Calculated properties

According to rev-vdW-DF2, CH3C(C)C(CH3)CO adsorbed on Ru(10-15) (remark: this method missed its lab check) has a formation energy (against CH4(g), H2O(g) and H2(g)) of 4.05 eV.
At the rev-vdW-DF2 level, atomic H adsorbed on Ni/Si-terminated NiSi(010) (axes b < a < c) (remark: this method missed its lab check) shows a formation energy (against H2(g)) of -0.45 eV.
At the rev-vdW-DF2 level, CCHCHCCHC adsorbed on Rh(111) with a precoverage of 4.0 CO nm⁻² (1.01 nm² cell) (remark: this method missed its lab check on clean surfaces) shows a formation energy (against CH4(g) and H2(g)) of 6.19 eV and a change in adsorption energy from the clean surface (positive if weaker) of 0.06 eV.
At the r2SCAN+rVV10//rev-vdW-DF2 level, SiF3 adspecies on the Si termination of NiSi2(111) (remark: the same calculation in rev-vdW-DF2 missed its lab check) shows a formation energy (against HF(g), SiH4(g) and H2(g)) of -4.76 eV.
At the HSE06 (relaxed in HSE06) level, Cl on O's site in amorphous In-Ga-Zn oxide (In:Ga:Zn = 3:1:1) (mean over sites, Fermi level at the conduction band minimum, against ½Cl2 and ½O2) (remark: a learned potential made the glass; not checked against measurements; the sites that gave a value needn't be typical; some sites trap no further electrons; some of its traps are shallow in r2SCAN, and may ionise in a larger cell) shows a formation energy (charge -1) of 3.25 eV.
At the rev-vdW-DF2 level, Al(Me-amd)(CH3) adsorbed on Al-terminated θ-CuAl2(001) (Me-amd: N,N'-dimethylacetamidinate) (remark: this method missed its lab check) shows a formation energy (against Al(s), CH4(g), NH3(g) and H2(g)) of 2.52 eV.
At the r2SCAN level, amorphous InGaZnO4 (quenching rate = 3 K/ps) with one O atom replaced by N (at an O site originally bonded to Ga at 1.84 Å, In at 2.06 Å, In at 2.12 Å, Fermi level at the conduction band minimum, against ½N2 and ½O2) (remark: a learned potential made the glass; not checked against measurements, and a related check on crystals missed; a single hole may be bound too weakly; one site in one model) shows a formation energy (charge 0) of 4.52 eV.
At the RPBE//rev-vdW-DF2 level, MoI adspecies on the Si termination of Mo3Si(110) (remark: the same calculation in rev-vdW-DF2 missed its lab check) shows a formation energy (against Mo(s), HI(g) and H2(g)) of -0.79 eV.
According to HSE06, the fluorine-on-oxygen substitutional defect in amorphous indium-gallium-zinc oxide (In:Ga:Zn molar ratio of 4:1:1) (at an O site originally bonded to Zn at 2.02 Å, In at 2.16 Å, In at 2.16 Å, In at 2.39 Å, Fermi level at the conduction band minimum, against ½F2 and ½O2) (remark: a learned potential made the glass; not checked against measurements; one site in one model) has a formation energy (charge +1) of -1.34 eV.
According to rev-vdW-DF2, CH2OH on Al/Ir-terminated IrAl(110) (remark: this method missed its lab check) has a formation energy (against CH4(g), H2O(g) and H2(g)) of 0.71 eV.
According to r2SCAN+rVV10//rev-vdW-DF2, SiCl2F on Si-terminated C54-TiSi2(111) (remark: the same calculation in rev-vdW-DF2 missed its lab check) has a formation energy (against HF(g), SiH4(g), HCl(g) and H2(g)) of -3.69 eV.
According to RPBE//rev-vdW-DF2, chain-C6 adsorbed on Al-terminated Al3Ta(110) (chain-C6: a chain of bare carbon atoms) (remark: the same calculation in rev-vdW-DF2 missed its lab check) has a formation energy (against CH4(g) and H2(g)) of 12.84 eV.
At the r2SCAN+rVV10//rev-vdW-DF2 level, NH2NH adsorbed on Mo(110) precovered with 3.6 Br per nm² (1.12 nm² cell) (remark: the same calculation in rev-vdW-DF2 missed its lab check on clean surfaces) shows a formation energy (against NH3(g) and H2(g)) of -0.13 eV and a change in adsorption energy from the clean surface (positive if weaker) of 0.22 eV.
According to HSE06, Cl on O's site in amorphous In-Ga-Zn oxide (In:Ga:Zn = 2:2:1) (at an O site originally bonded to In at 2.12 Å, Zn at 2.13 Å, In at 2.19 Å, In at 2.25 Å, Fermi level at the conduction band minimum, against ½Cl2 and ½O2) (remark: a learned potential made the glass; not checked against measurements; one site in one model) has a formation energy (charge +1) of 1.33 eV.
At the r2SCAN+rVV10//rev-vdW-DF2 level, COOH adsorbed on the N termination of epsilon-TaN(10-11) (remark: the same calculation in rev-vdW-DF2 missed its lab check) shows a formation energy (against H2O(g), CH4(g) and H2(g)) of -0.42 eV.
At the r2SCAN+rVV10//rev-vdW-DF2 level, Sc(CH3CH(CH2)CH3)Br2 adsorbed on the Al/Sc-terminated Al3Sc(111) surface (remark: the same calculation in rev-vdW-DF2 missed its lab check) shows a formation energy (against Sc(s), HBr(g), CH4(g) and H2(g)) of -3.24 eV.
According to optB88-vdW//rev-vdW-DF2, the CH2CH2CHCHCH ring adsorbed on Al/Rh-terminated RhAl(110) (remark: the same calculation in rev-vdW-DF2 missed its lab check) has a formation energy (against CH4(g) and H2(g)) of 4.30 eV.
At the RPBE//rev-vdW-DF2 level, COOH adsorbed on Si-terminated t-WSi2(112) (remark: the same calculation in rev-vdW-DF2 missed its lab check) shows a formation energy (against H2O(g), CH4(g) and H2(g)) of 2.10 eV.
According to HISS, Cl-doped amorphous Ga-Zn-O (one Cl_O, Ga:Zn = 2:1) (at an O site originally bonded to Ga at 1.87 Å, Ga at 1.90 Å, Ga at 1.94 Å, Fermi level at the conduction band minimum, against ½Cl2 and ½O2) (remark: a learned potential made the glass; not checked against measurements; one site in one model) has a formation energy (charge +1) of 3.43 eV and a formation energy (charge -1) of 3.26 eV.
At the HISS level, the nitrogen-on-oxygen substitutional defect in amorphous indium-gallium-zinc oxide (In:Ga:Zn molar ratio of 1:4:1) (at an O site originally bonded to Ga at 1.82 Å, Ga at 2.03 Å, Ga at 2.18 Å, In at 2.34 Å, Fermi level at the conduction band minimum, against ½N2 and ½O2) (remark: a learned potential made the glass; not checked against measurements, and a related check on crystals missed; one site in one model) shows a formation energy (charge +1) of 6.93 eV and a formation energy (charge -1) of 3.12 eV.
According to HISS, interstitial O near the interface of amorphous HfO2 on amorphous SiO2 (0.7 Å into the amorphous SiO2 from interface 2, bonded to 1 Hf + 1 Si at charge 0, bonded to 2 Hf + 1 Si at charge -2, Fermi level at the VBM of amorphous HfO2, against O2 molecules) (remark: one site in one model; the defect moves or rebonds away from this site; not checked against measurements) has a formation energy (charge 0) of 0.45 eV.
According to r2SCAN+rVV10//rev-vdW-DF2, the CH3C adsorbate on a Mo/Si-terminated (110) slab of tetragonal MoSi2 (remark: the same calculation in rev-vdW-DF2 missed its lab check) has a formation energy (against CH4(g) and H2(g)) of 1.08 eV.
According to DD-PBE0, O interstitial in an amorphous In-Ga mixed oxide (In:Ga = 1:2 by moles of metal) (at a site where it rests at charge 0 as a peroxide ion, with O bonded to Ga at 1.95 Å, In at 2.18 Å, and O bonded to In at 2.14 Å, In at 2.15 Å, Fermi level at the conduction band minimum, against ½O2) (remark: a learned potential made the glass; not checked against measurements, and a related check on crystals missed; one site in one model; includes a lasting rearrangement of the glass) has a formation energy (charge -2) of -2.22 eV.
According to DD-PBE0, F on O's site in amorphous In-Ga-Zn oxide (In:Ga:Zn = 4:2:3) (at an O site originally bonded to Zn at 2.08 Å, In at 2.11 Å, In at 2.18 Å, In at 2.21 Å, Fermi level at the conduction band minimum, against ½F2 and ½O2) (remark: a learned potential made the glass; not checked against measurements; one site in one model) has a formation energy (charge +1) of -0.76 eV and a formation energy (charge -1) of 0.44 eV.